Calculated properties

| Formula | Symmetry | System | Theory | Remark | Result |
|---|---|---|---|---|---|
| AgSr2O4 | I4/mmm | - | SevenNet-l3i5 (machine-learned potential) | without LO-TO splitting | ω_max(Γ) 560 cm^-1 |
| ScYSi2O7 | C2 | Bi substitutional on Si, 1 in 6 | r2SCAN+D3(BJ)-ATM | - | total magnetization of the cell 1 Bohr magnetons; maximum site-projected spin moment 0.348 Bohr magnetons |